Computed values

## Mn3Al5(0 0 1) (I4/mmm), 2 Al termination above 2 Mn
r²SCAN results
workfunction: 4.33 eV

## TaAs(1 0 3) (I41md), Ta termination above TaAs
r²SCAN results
workfunction: 4.88 eV